Relaxed structures from a DFT study of an O vacancy holding one H in amorphous In-Ga-Sn-Zn oxide (In:Ga:Sn:Zn = 2:1:1:2)

They can include metastable forms and reference structures, such as a clean host or a free molecule. Learned potentials proposed many of the starting structures, and made any amorphous part.

A periodic cell (Ga10HIn20O84Sn10Zn20, charge -1), relaxed in HSE06:
145
Lattice="12.0614 0 0 0 12.0614 0 0 0 12.0614" pbc="T T T"
O 5.137 10.475 0.004
In 5.403 1.597 0.15
O 7.205 2.626 0.074
O 2.004 2.779 0.147
O 10.288 9.545 0.12
Sn 0.221 10.175 0.215
O 0.55 8.129 0.253
O 2.646 5.703 0.527
O 3.564 0.524 0.62
O 3.761 8.083 0.666
O 11.283 2.998 0.867
Ga 2.09 7.406 0.922
Zn 6.741 9.997 0.928
In 1.077 4.437 0.967
O 6.623 7.888 0.992
O 6.649 5.054 1.16
Zn 11.622 1.131 1.424
O 4.617 2.966 1.625
Zn 8.326 0.172 1.816
O 6.085 0.275 1.778
Zn 4.381 11.099 1.848
Sn 2.843 2.064 1.886
Zn 7.528 3.35 1.919
O 9.893 7.372 1.924
Ga 5.01 7.977 1.988
Ga 10.499 4.014 2.139
In 7.941 6.46 2.058
Zn 9.567 9.294 2.051
O 11.749 5.342 2.242
O 0.098 10.022 2.23
Zn 5.038 4.697 2.312
O 7.939 10.318 2.309
O 1.228 0.985 2.465
O 8.884 4.639 2.5
O 10.291 0.438 2.723
O 1.732 7.448 2.727
O 2.032 3.715 2.772
O 8.091 1.793 2.961
O 5.154 9.521 2.951
O 4.468 6.557 3.087
O 3.717 0.907 3.391
Ga 1.336 9.167 3.424
O 2.669 10.458 3.351
In 11.396 6.798 3.595
Zn 10.987 10.944 3.566
O 10.844 3.127 3.742
In 5.873 0.866 3.759
O 7.248 7.317 3.827
Ga 9.655 1.675 3.989
O 6.093 4.563 4.032
Sn 1.951 0.133 4.136
O 9.566 9.671 4.055
Ga 2.617 6.599 4.271
In 7.357 9.453 4.338
In 0.801 3.636 4.45
O 12.03 8.512 4.531
O 0.998 5.75 4.781
Sn 5.684 6.357 4.869
O 0.322 11.259 4.904
O 2.566 8.364 4.998
In 4.141 9.803 5.036
O 5.932 11.037 5.034
O 1.496 1.819 5.167
Zn 9.832 4.235 5.181
O 10.089 6.141 5.164
In 6.411 3.001 5.384
O 8.56 2.862 5.486
H 4.224 3.03 5.497
O 3.783 5.75 5.463
O 10.293 0.995 5.632
O 5.62 8.263 5.624
Zn 10.356 9.048 5.664
O 2.97 11.676 5.875
O 11.609 3.879 6.188
Zn 1.153 8.374 6.316
O 8.342 8.826 6.347
In 3.219 1.884 6.367
O 6.83 5.691 6.446
Zn 8.483 6.813 6.38
Ga 11.602 11.996 6.393
O 8.17 11.741 6.565
Zn 6.157 11.962 6.826
In 11.503 5.91 6.92
Sn 8.859 1.471 7.036
O 11.354 8.003 7.037
O 10.658 10.544 7.109
O 6.893 1.894 7.332
O 3.922 9.451 7.342
In 3.107 5.09 7.416
O 2.041 3.248 7.482
O 1.597 6.612 7.627
Ga 8.557 10.27 7.595
O 4.463 0.782 7.694
O 0.277 0.863 7.771
O 4.891 3.997 7.82
O 9.466 5.891 7.84
In 5.751 8.508 7.771
Sn 0.055 2.905 7.937
O 1.349 9.654 7.982
In 2.966 11.221 7.973
O 10.011 2.621 8.116
O 4.495 6.658 8.152
O 6.647 10.44 8.242
Sn 6.153 5.485 8.411
Zn 2.895 8.062 8.354
Sn 11.494 9.328 8.597
O 11.755 4.786 8.681
O 7.211 7.238 8.723
In 5.506 2.26 8.911
Zn 9.19 4.262 8.876
O 9.376 9.355 9.047
Zn 9.302 7.252 9.22
O 9.052 0.156 9.324
O 7.19 3.997 9.268
O 2.481 4.605 9.811
In 0.869 6.149 9.764
O 11.361 7.657 9.784
O 3.93 10.98 9.826
O 2.193 0.842 9.855
O 0.334 2.558 9.949
Zn 0.211 0.544 10.026
O 5.341 8.755 9.992
O 11.495 10.676 10.085
O 2.584 7.459 10.208
Sn 5.935 10.758 10.177
O 6.346 0.697 10.345
Ga 2.392 2.735 10.383
O 4.316 2.603 10.57
O 5.777 5.804 10.585
In 8.449 1.627 10.733
O 9.294 3.541 10.708
Sn 9.441 10.744 10.705
In 3.779 5.832 10.858
In 6.889 7.676 10.921
Zn 11.158 3.64 11.005
O 8.813 6.825 11.115
Zn 3.658 9.106 11.067
O 7.604 9.906 11.067
Ga 2.881 11.834 11.159
Zn 7.151 4.437 11.316
O 11.9 5.446 11.508
O 2.112 10.258 11.659
O 0.07 0.074 11.994
In 10.72 7.227 11.951
O 9.064 0.147 12.057

A periodic cell (Ga10HIn20O84Sn10Zn20, charge +1), relaxed in r2SCAN:
145
Lattice="12.0614 0 0 0 12.0614 0 0 0 12.0614" pbc="T T T"
O 10.202 9.583 0.008
In 5.345 1.776 0.118
O 5.178 10.682 0.096
O 7.177 2.764 0.166
O 1.776 2.886 0.206
Sn 0.127 10.198 0.172
O 0.534 8.157 0.268
O 3.485 0.697 0.481
Ga 2.198 7.338 0.603
O 3.067 5.581 0.661
O 10.824 2.796 0.82
Zn 6.824 10.094 0.895
O 6.585 8.021 1.037
O 3.573 8.444 0.963
In 1.184 4.674 1.085
O 6.53 5.159 1.234
Zn 11.404 1.054 1.437
Zn 8.153 0.344 1.819
O 6.07 0.546 1.796
O 4.513 2.942 1.823
Sn 2.632 2.012 1.854
O 9.829 7.444 1.881
Zn 4.492 11.344 1.881
Zn 4.707 4.897 2.018
Ga 4.981 8.105 2.013
Zn 9.679 9.409 2.034
Zn 7.375 3.594 2.131
Ga 10.336 3.881 2.145
In 7.876 6.564 2.051
O 11.638 5.165 2.246
O 11.862 9.996 2.194
O 7.992 10.39 2.303
O 1.031 0.974 2.535
O 8.86 4.793 2.587
O 1.65 7.222 2.553
O 10.049 0.463 2.782
O 1.988 3.699 2.83
O 4.454 6.648 3.033
O 5.241 9.67 2.968
O 7.922 1.965 3.05
O 3.624 0.659 3.182
Ga 1.131 8.961 3.221
O 2.425 10.284 3.196
In 5.554 1.756 3.491
In 11.115 6.665 3.486
Zn 10.832 11.027 3.627
O 10.704 3.069 3.783
O 7.277 7.283 3.935
O 5.998 4.467 3.962
Ga 9.449 1.687 4.106
Sn 1.896 12.033 4.114
Ga 2.419 6.536 4.204
In 7.388 9.439 4.236
O 9.521 9.647 4.183
In 0.682 3.495 4.443
O 11.914 8.301 4.359
H 5.831 11.568 4.571
In 3.967 9.677 4.708
O 0.847 5.649 4.79
Sn 5.562 6.29 4.75
O 0.196 11.292 4.916
O 2.43 8.252 4.963
O 1.743 1.765 5.094
O 9.991 6.075 5.243
O 5.888 10.857 5.229
Zn 9.739 4.167 5.298
O 3.648 5.676 5.358
O 5.331 8.189 5.474
O 8.414 2.865 5.633
Zn 10.63 9.007 5.59
O 10.194 1.048 5.728
In 6.324 3.321 5.763
O 2.984 11.292 5.76
O 11.519 3.831 6.155
Zn 8.439 6.818 6.212
O 6.618 5.603 6.414
O 7.939 8.799 6.381
Ga 11.516 12.026 6.419
O 8.105 11.701 6.522
In 3.134 1.913 6.557
In 11.783 5.996 6.645
Zn 2.049 8.303 6.842
Zn 6.089 11.998 6.91
O 10.587 10.514 7.037
O 4.566 3.418 7.097
O 10.987 7.894 7.134
Sn 8.758 1.409 7.211
O 6.759 1.751 7.348
In 3.089 5.036 7.331
O 1.839 3.33 7.398
In 5.922 8.732 7.387
Ga 8.642 10.228 7.418
O 4.285 0.664 7.71
O 1.595 6.567 7.657
O 3.814 9.021 7.658
O 0.194 0.914 7.778
Sn 11.958 2.968 7.945
O 1.241 9.755 7.913
In 2.981 10.998 7.914
O 8.675 5.906 8.039
O 9.913 2.685 8.169
O 6.447 10.568 8.27
O 11.477 4.959 8.546
Sn 6.529 5.644 8.512
Sn 11.453 9.317 8.545
O 4.473 6.04 8.555
O 6.94 7.595 8.772
In 5.362 2.308 8.894
Zn 9.454 4.416 8.896
O 9.285 9.424 8.998
O 6.877 3.798 9.098
Zn 9.264 7.373 9.183
Zn 3.733 7.833 9.207
O 8.945 0.357 9.257
In 0.814 6.155 9.726
O 2.069 1.041 9.844
O 2.243 4.54 9.774
O 11.316 7.689 9.8
O 3.835 11.1 9.849
Zn 0.071 0.597 9.963
O 0.089 2.644 9.97
O 11.391 10.764 9.982
Sn 5.827 10.871 10.181
O 6.194 0.846 10.348
O 5.115 8.806 10.255
Ga 2.089 2.809 10.431
O 4.223 2.996 10.607
O 2.581 7.15 10.613
Sn 9.358 10.846 10.625
O 9.135 3.806 10.708
O 6.018 5.818 10.669
In 8.362 1.798 10.755
In 3.961 5.254 10.752
In 6.833 7.794 10.963
O 7.514 9.993 11.008
O 8.764 6.903 11.084
Ga 2.705 11.971 11.094
Zn 11.033 3.697 11.184
Zn 7.345 4.573 11.436
Zn 3.697 9.44 11.437
O 1.989 10.357 11.548
O 11.931 5.465 11.563
In 10.686 7.283 11.918
O 0.007 0.118 11.975
O 8.94 0.22 12.01

A periodic cell (Ga10HIn20O84Sn10Zn20, charge +1), relaxed in HSE06:
145
Lattice="12.0614 0 0 0 12.0614 0 0 0 12.0614" pbc="T T T"
In 5.329 1.763 0.105
O 7.156 2.741 0.125
O 5.184 10.687 0.091
O 1.781 2.873 0.222
Sn 0.115 10.194 0.168
O 0.524 8.161 0.268
O 3.484 0.703 0.48
O 3.01 5.589 0.646
Ga 2.187 7.335 0.599
O 10.868 2.824 0.843
O 3.575 8.424 0.948
Zn 6.831 10.065 0.877
O 6.583 8.002 1.034
In 1.178 4.657 1.081
O 6.568 5.131 1.226
Zn 11.434 1.066 1.44
Zn 8.167 0.316 1.822
O 6.075 0.549 1.787
O 4.518 2.926 1.826
Sn 2.642 2.009 1.863
O 9.816 7.428 1.881
Zn 4.502 11.344 1.878
Zn 7.468 3.535 2.014
Ga 4.977 8.1 2.005
Zn 9.685 9.395 2.034
Zn 4.814 4.853 2.143
In 7.866 6.543 2.066
Ga 10.38 3.9 2.169
O 11.852 9.993 2.181
O 11.67 5.186 2.271
O 7.988 10.367 2.302
O 1.059 0.961 2.54
O 8.879 4.78 2.566
O 1.668 7.25 2.562
O 10.07 0.462 2.774
O 1.974 3.679 2.828
O 7.947 1.954 3.034
O 4.47 6.656 3.037
O 5.216 9.67 2.955
O 3.634 0.66 3.184
Ga 1.128 8.97 3.202
O 2.409 10.295 3.214
In 5.564 1.739 3.469
In 11.096 6.669 3.494
Zn 10.855 11.033 3.626
O 10.725 3.07 3.798
O 7.264 7.301 3.923
O 5.955 4.52 3.986
Ga 9.468 1.687 4.082
Sn 1.918 12.043 4.128
Ga 2.403 6.564 4.215
In 7.408 9.436 4.235
O 9.53 9.663 4.188
O 11.915 8.299 4.334
In 0.703 3.505 4.456
H 5.864 11.562 4.554
In 3.966 9.678 4.695
O 0.853 5.651 4.805
Sn 5.55 6.328 4.772
O 0.207 11.337 4.92
O 2.435 8.268 4.98
O 1.781 1.781 5.095
O 5.924 10.858 5.209
Zn 9.755 4.151 5.314
O 9.993 6.07 5.252
O 3.641 5.716 5.367
O 5.338 8.219 5.478
O 8.391 2.878 5.633
Zn 10.662 9.013 5.582
O 10.16 1.04 5.715
In 6.292 3.291 5.714
O 3.002 11.276 5.76
O 11.541 3.832 6.161
Zn 8.431 6.803 6.234
O 6.607 5.643 6.421
O 7.953 8.805 6.381
Ga 11.505 12.052 6.416
In 3.105 1.921 6.604
O 8.106 11.708 6.571
In 11.788 5.996 6.651
Zn 2.06 8.293 6.861
Zn 6.087 12.002 6.912
O 10.616 10.516 7.031
O 4.561 3.413 7.076
O 11.017 7.902 7.13
Sn 8.74 1.432 7.19
In 3.09 5.043 7.312
O 6.752 1.76 7.352
O 1.836 3.35 7.423
In 5.935 8.753 7.381
Ga 8.694 10.223 7.391
O 4.26 0.671 7.717
O 1.59 6.55 7.661
O 3.827 9.002 7.668
O 0.184 0.947 7.76
O 1.255 9.755 7.93
In 3.013 10.967 7.908
Sn 11.952 2.983 7.956
O 9.906 2.691 8.131
O 8.654 5.912 8.065
O 6.378 10.581 8.272
O 11.468 4.962 8.544
Sn 6.5 5.653 8.502
Sn 11.47 9.315 8.546
O 4.456 6.01 8.557
O 6.899 7.591 8.768
In 5.359 2.317 8.89
Zn 9.432 4.404 8.891
O 9.294 9.431 8.982
O 6.847 3.825 9.112
Zn 9.27 7.382 9.19
Zn 3.761 7.813 9.218
O 8.96 0.359 9.27
In 0.811 6.15 9.733
O 2.221 4.536 9.816
O 11.327 7.694 9.794
O 2.049 1.045 9.869
O 3.82 11.094 9.855
Zn 0.058 0.598 9.966
O 0.071 2.647 9.967
O 11.381 10.757 9.969
Sn 5.812 10.865 10.184
O 6.173 0.838 10.338
O 5.114 8.81 10.274
Ga 2.074 2.806 10.447
O 4.223 2.993 10.599
O 2.567 7.153 10.599
Sn 9.355 10.839 10.615
In 8.349 1.764 10.749
O 9.12 3.762 10.695
O 5.981 5.83 10.671
In 3.934 5.251 10.773
In 6.822 7.785 10.96
O 7.51 9.993 10.985
O 8.764 6.93 11.076
Ga 2.701 11.97 11.098
Zn 11.015 3.702 11.187
Zn 7.303 4.547 11.378
Zn 3.689 9.449 11.447
O 11.909 5.472 11.569
O 1.979 10.373 11.579
In 10.681 7.289 11.913
O 12.025 0.099 11.97
O 8.919 0.198 12.001
O 10.202 9.581 12.055

A periodic cell (Ga10HIn20O84Sn10Zn20, charge +1), relaxed in r2SCAN:
145
Lattice="12.0614 0 0 0 12.0614 0 0 0 12.0614" pbc="T T T"
In 5.442 1.655 0.226
O 7.314 2.625 0.154
O 1.86 2.868 0.222
O 0.621 8.139 0.197
O 10.3 9.547 0.18
Sn 0.242 10.179 0.209
O 5.116 10.689 0.155
O 3.533 0.654 0.589
O 2.909 5.782 0.561
O 10.943 2.891 0.811
Ga 2.197 7.458 0.867
In 1.215 4.65 1.038
O 3.703 8.504 0.95
O 6.71 7.771 1.183
Zn 11.683 1.163 1.294
O 6.803 4.967 1.336
Zn 3.53 10.668 1.425
O 4.586 3.03 1.611
Zn 6.298 10.581 1.578
Zn 8.442 0.165 1.734
O 6.428 0.561 1.908
Sn 2.807 2.13 1.916
Zn 7.653 3.296 1.99
O 9.9 7.367 1.958
Ga 5.098 7.987 2.04
Zn 9.38 9.23 1.994
Ga 10.543 3.987 2.162
O 11.735 5.353 2.231
O 0.192 9.991 2.22
Zn 5.073 4.708 2.347
In 7.996 6.402 2.295
O 7.964 10.401 2.396
O 1.174 1.064 2.525
O 10.337 0.258 2.568
O 1.69 7.355 2.686
O 2.078 3.821 2.851
O 8.979 4.582 2.859
O 4.484 6.582 3.114
O 5.387 9.478 3.081
O 2.698 10.448 3.21
O 3.686 0.947 3.379
O 8.372 1.942 3.351
Ga 1.383 9.101 3.42
Zn 10.997 10.714 3.524
In 11.405 6.852 3.589
O 11.04 3.056 3.709
In 5.727 0.939 3.876
Ga 10.146 1.466 3.895
Sn 1.978 0.133 4.145
O 6.013 4.564 4.114
O 7.431 7.215 4.148
O 9.55 9.543 4.121
H 8.141 2.433 4.201
Ga 2.597 6.58 4.243
In 7.378 9.511 4.441
In 0.852 3.671 4.574
O 12.057 8.569 4.555
O 0.243 11.402 4.846
Zn 9.686 4.266 4.944
O 0.97 5.788 4.861
Sn 5.634 6.38 4.915
O 2.576 8.38 4.939
In 4.172 9.811 4.932
O 10.072 6.177 5.127
O 5.904 11.116 5.098
O 1.719 1.865 5.197
O 3.733 5.782 5.497
O 8.309 3.109 5.625
O 5.582 8.305 5.593
O 10.351 1.134 5.673
In 6.108 3.148 5.667
Zn 10.363 9.046 5.742
O 2.956 11.437 5.826
Zn 8.413 6.855 6.146
O 11.44 3.865 6.182
Zn 1.253 8.291 6.398
Ga 11.59 12.01 6.429
O 8.155 8.949 6.517
O 8.225 11.785 6.464
O 6.676 5.755 6.571
In 3.039 1.805 6.748
Sn 8.747 1.586 6.909
In 11.359 5.904 6.889
Zn 6.151 11.963 6.87
O 4.521 3.38 7.131
O 11.359 7.998 7.053
O 10.655 10.567 7.139
O 6.782 1.742 7.379
In 3.023 5.004 7.351
O 1.805 3.321 7.473
O 4.061 9.187 7.52
In 6.118 8.733 7.624
O 1.672 6.652 7.696
O 4.358 0.623 7.789
O 0.277 0.901 7.785
O 9.282 5.967 7.777
Ga 8.657 10.555 7.775
Sn 11.922 2.942 7.986
O 1.347 9.654 7.951
In 3.045 10.956 7.951
O 9.851 2.564 8.214
O 6.665 10.63 8.359
O 4.399 6.081 8.543
Zn 3.173 7.812 8.497
Sn 6.339 5.654 8.586
Sn 11.522 9.322 8.626
O 11.585 4.852 8.702
Zn 9.137 4.326 8.785
O 7.211 7.42 8.845
In 5.421 2.261 8.928
O 7.008 3.869 9.009
O 9.42 9.355 9.09
Zn 9.295 7.295 9.215
O 8.992 12.056 9.269
O 2.307 4.576 9.846
In 0.862 6.17 9.763
O 11.373 7.653 9.808
O 2.194 1.014 9.856
O 3.865 10.951 9.91
Zn 0.191 0.566 9.98
O 0.135 2.562 9.991
O 11.555 10.67 10.141
O 5.358 8.779 10.17
Sn 5.918 10.78 10.323
O 6.287 0.782 10.413
O 2.695 7.376 10.352
Ga 2.266 2.802 10.461
In 8.438 1.653 10.644
O 4.29 2.925 10.57
O 9.131 3.704 10.638
O 6.014 5.788 10.738
In 3.925 5.519 10.76
Sn 9.432 10.707 10.758
Zn 3.615 9.047 11.018
Zn 11.039 3.714 11.069
O 8.855 6.834 11.121
In 6.962 7.81 11.14
Ga 2.817 11.952 11.13
O 7.605 9.957 11.156
Zn 7.377 4.504 11.472
O 11.938 5.442 11.558
O 2.234 10.337 11.869
O 0.303 0.099 11.961
O 9.207 0.249 11.992
In 10.749 7.226 11.973

A periodic cell (Ga10HIn20O84Sn10Zn20, charge +1), relaxed in HSE06:
145
Lattice="12.0614 0 0 0 12.0614 0 0 0 12.0614" pbc="T T T"
O 0.194 0.05 0.028
O 5.152 10.85 0.09
In 5.468 1.559 0.226
O 7.293 2.589 0.166
O 0.617 8.138 0.199
O 10.305 9.524 0.178
Sn 0.243 10.155 0.248
O 1.859 2.836 0.262
O 3.53 0.687 0.571
O 2.881 5.793 0.574
O 10.909 2.919 0.83
Ga 2.171 7.457 0.892
O 3.687 8.464 0.855
In 1.218 4.63 1.018
O 6.702 7.774 1.19
Zn 11.7 1.227 1.363
O 6.815 4.965 1.369
Zn 6.381 10.542 1.462
Zn 3.61 10.621 1.461
O 4.632 2.984 1.644
Zn 8.473 0.117 1.743
O 6.497 0.522 1.892
Sn 2.838 2.125 1.937
Zn 7.682 3.284 1.977
O 9.93 7.34 1.981
Ga 5.064 7.997 1.977
Zn 9.483 9.22 2.05
Ga 10.561 4.024 2.181
O 11.782 5.352 2.249
O 0.079 9.899 2.241
In 8.012 6.416 2.287
Zn 5.114 4.667 2.405
O 7.971 10.316 2.419
O 10.313 0.305 2.589
O 1.187 1.117 2.582
O 1.694 7.389 2.699
O 2.101 3.817 2.837
O 5.132 9.637 2.814
O 8.991 4.598 2.855
O 4.507 6.619 3.1
O 2.574 10.478 3.184
O 3.717 0.856 3.315
O 8.347 1.98 3.383
Ga 1.339 9.11 3.451
Zn 11.026 10.812 3.542
In 11.436 6.822 3.621
O 11.047 3.08 3.728
In 5.744 0.912 3.8
Ga 10.114 1.518 3.901
O 7.465 7.245 4.118
Sn 2.012 0.166 4.17
H 8.114 2.494 4.218
O 5.996 4.616 4.217
Ga 2.62 6.617 4.234
O 9.612 9.617 4.158
In 7.479 9.57 4.475
In 0.881 3.668 4.563
O 0.011 8.52 4.614
In 4.17 9.865 4.75
O 1.03 5.768 4.837
Sn 5.656 6.476 4.883
O 2.595 8.403 4.927
O 0.272 11.448 4.851
Zn 9.687 4.264 4.972
O 5.956 11.137 4.997
O 1.87 1.931 5.173
O 10.097 6.173 5.152
O 5.627 8.472 5.392
O 3.779 5.877 5.5
In 5.954 3.025 5.588
O 8.241 3.141 5.611
O 10.322 1.127 5.66
Zn 10.432 9.1 5.775
O 2.983 11.346 5.782
Zn 8.464 6.895 6.146
O 11.459 3.885 6.195
Zn 1.26 8.24 6.392
Ga 11.608 12.05 6.422
O 8.2 8.96 6.515
O 8.242 11.764 6.478
O 6.593 6.221 6.663
Sn 8.687 1.597 6.833
Zn 6.144 11.907 6.824
In 11.33 5.899 6.946
In 2.782 1.745 6.983
O 4.451 3.315 7.099
O 11.353 7.992 7.096
O 10.729 10.607 7.184
O 6.729 1.683 7.313
In 3.056 4.989 7.263
In 6.209 8.664 7.485
O 0.499 1.007 7.581
O 1.758 3.414 7.578
O 4.161 9.051 7.552
O 1.662 6.582 7.686
O 4.274 0.591 7.779
O 9.256 5.96 7.793
Ga 8.685 10.599 7.838
In 3.132 10.816 7.867
Sn 11.872 2.943 8.008
O 1.399 9.582 7.961
O 9.794 2.549 8.121
O 6.649 10.575 8.319
Zn 3.157 7.739 8.466
Sn 6.316 5.724 8.626
O 4.359 5.999 8.582
Zn 9.026 4.269 8.727
O 11.553 4.839 8.74
Sn 11.57 9.316 8.655
O 6.949 3.907 8.811
In 5.422 2.233 8.859
O 7.203 7.47 8.935
O 9.467 9.354 9.093
Zn 9.306 7.293 9.235
O 9.001 12.003 9.284
In 0.854 6.107 9.773
O 11.405 7.641 9.817
O 3.849 10.923 9.859
O 2.137 1.069 9.967
O 11.883 2.445 9.951
O 2.315 4.538 10.022
Zn 0.16 0.594 10.207
O 11.592 10.665 10.165
O 6.323 0.754 10.344
O 2.643 7.369 10.322
O 5.336 8.767 10.287
Sn 5.92 10.741 10.274
Ga 2.495 2.79 10.587
O 4.397 2.812 10.577
O 9.018 3.664 10.594
In 8.407 1.603 10.651
O 5.999 5.763 10.749
In 3.9 5.644 10.775
Sn 9.452 10.675 10.771
Zn 3.547 9.053 10.976
Zn 10.941 3.719 11.065
O 8.87 6.849 11.148
O 7.612 9.951 11.137
Ga 2.884 11.929 11.115
In 6.981 7.82 11.158
Zn 7.321 4.466 11.507
O 11.903 5.421 11.573
O 2.225 10.367 11.887
O 9.181 0.211 11.982
In 10.758 7.223 11.977

A periodic cell (Ga10HIn20O84Sn10Zn20, charge +1), relaxed in r2SCAN:
145
Lattice="12.0614 0 0 0 12.0614 0 0 0 12.0614" pbc="T T T"
O 10.262 9.563 0.035
In 5.481 1.683 0.052
O 7.266 2.747 0.143
O 2.11 2.873 0.188
O 0.578 8.196 0.177
Sn 0.191 10.223 0.184
O 2.78 5.766 0.521
O 3.66 0.585 0.623
O 11.315 3.04 0.811
Ga 2.089 7.429 0.891
O 3.623 8.417 0.881
In 1.111 4.483 1.026
O 6.596 7.958 1.032
Zn 6.543 10.238 1.108
Zn 11.663 1.219 1.42
O 6.343 5.224 1.434
O 6.556 0.348 1.531
Zn 3.685 10.583 1.51
O 8.794 4.667 1.583
Zn 8.503 12.042 1.589
O 4.818 2.939 1.676
Sn 2.992 2.126 1.889
O 10.011 7.312 1.981
Ga 5.015 8.013 2.014
Ga 10.315 3.869 2.098
In 7.906 6.524 2.071
Zn 9.742 9.271 2.084
Zn 7.025 3.499 2.214
O 11.927 10.011 2.198
O 8.018 10.176 2.237
Zn 4.636 4.787 2.399
O 10.141 0.571 2.542
O 1.262 1.26 2.532
O 11.815 4.847 2.717
O 1.526 7.414 2.683
O 2.425 3.947 2.776
O 5.111 9.625 2.917
O 2.47 10.557 3.08
O 4.331 6.719 3.175
Ga 1.195 9.215 3.37
In 5.923 0.615 3.47
O 3.853 0.99 3.459
Zn 10.902 11.145 3.516
In 11.438 6.741 3.59
O 9.954 3.025 3.672
O 7.157 2.297 3.827
O 7.297 7.332 3.901
Ga 9.181 1.387 4.036
H 8.205 0.12 4.077
Sn 2.013 0.223 4.117
O 5.852 4.625 4.134
O 9.625 9.785 4.075
Ga 2.627 6.751 4.265
In 7.493 9.522 4.345
In 0.986 3.829 4.365
O 12.002 8.521 4.554
O 0.265 11.498 4.779
O 1.065 5.888 4.908
Sn 5.651 6.462 4.9
O 2.51 8.539 4.88
In 4.173 9.841 4.96
O 5.954 11.126 4.953
O 1.829 2.034 5.074
O 10.11 6.043 5.135
Zn 9.896 4.052 5.297
O 3.758 5.999 5.579
O 10.193 1.138 5.695
In 6.558 3.431 5.72
O 5.647 8.372 5.651
Zn 10.419 9.114 5.661
O 2.967 11.506 5.753
O 11.725 3.825 6.076
Zn 8.549 6.763 6.239
Ga 11.554 0.037 6.349
O 8.528 3.271 6.327
Zn 1.167 8.358 6.293
O 8.396 8.758 6.295
In 3.237 1.948 6.531
O 6.789 5.731 6.5
O 8.234 11.603 6.532
Zn 6.186 11.847 6.781
In 11.535 5.913 6.861
O 4.722 3.447 6.958
O 11.366 8.006 7.046
O 10.752 10.585 7.081
Sn 8.831 1.348 7.247
O 6.784 1.612 7.174
In 3.143 5.101 7.394
O 3.859 9.332 7.389
O 0.5 0.89 7.614
O 2.06 3.313 7.578
Ga 8.495 10.152 7.561
O 4.36 0.653 7.682
O 1.647 6.658 7.678
O 9.409 5.899 7.82
In 5.699 8.496 7.817
Sn 0.088 2.902 7.935
In 2.889 11.173 7.914
O 1.355 9.641 8.023
O 6.596 10.415 8.222
O 10.162 2.471 8.273
O 4.582 6.25 8.45
Zn 2.769 8.13 8.452
Zn 9.181 4.144 8.593
O 11.761 4.818 8.632
Sn 6.456 5.572 8.578
Sn 11.492 9.369 8.586
In 5.483 2.207 8.773
O 7.287 7.39 8.757
O 7.071 3.747 8.862
O 9.385 9.389 9.029
O 8.899 0.291 9.208
Zn 9.375 7.205 9.233
O 2.475 4.652 9.842
In 0.894 6.15 9.788
O 11.359 7.671 9.784
O 3.845 10.936 9.814
O 2.208 0.94 9.895
O 0.329 2.627 9.991
O 5.319 8.727 10.019
Zn 0.233 0.649 10.134
O 11.498 10.792 10.058
Sn 5.879 10.782 10.168
O 6.296 0.735 10.3
O 2.67 7.455 10.281
Ga 2.398 2.81 10.393
O 4.354 2.768 10.445
O 9.2 3.763 10.576
Sn 9.411 10.807 10.608
In 8.419 1.786 10.708
O 6.091 5.753 10.696
In 3.975 5.748 10.766
Zn 11.081 3.732 10.981
In 6.954 7.812 10.999
Zn 3.614 9.091 11.036
O 7.575 10.015 11.051
O 8.818 6.826 11.151
Ga 2.911 11.916 11.156
O 11.934 5.494 11.612
Zn 7.609 4.64 11.746
O 9.25 0.273 11.887
In 10.723 7.293 11.941
O 2.188 10.367 11.866
O 5.06 10.507 12.048
O 0.189 0.136 12.053
